With HSE06 hybrid DFT, we obtain for Ti2MnRh2AuAlGa [I212121] a density of states within about 0.4 eV of the Fermi level of 0.266 states/eV per atom and an energy of mixing from Ti2MnRh2AuGa2 and Ti2MnRh2AuAl2 in the P-4m2 structure of -0.728 meV/atom.